Si3H8 adsorbed on Si-terminated IrSi(011) (axes b < a < c) with 7.6 Cl per nm² adsorbed beforehand, in-plane cell area 1.57 nm² by rev-vdW-DF2 => maximum Si–H bond distance in the adsorbate 1.50 angstrom, Si–Si bond length in the adsorbate 2.35 angstrom